Simulation summary

Q: What does DSH give for Te4As3PI4 [P3m1]?
A: The calculated energy band gap is 1.33 eV.

Q: What does optB88-vdW give for TiHf2Te6 [P-3m1]?
A: The calculated energy band gap is 0.00 eV.

Q: What does HISS give for Ag5Zr [P4/mmm]?
A: The calculated energy band gap is 0.00 eV.

Task: estimate the evGW0@r2SCAN result for Au2GaScO6 [P2/m].
Answer: calculated energy band gap 3.02 eV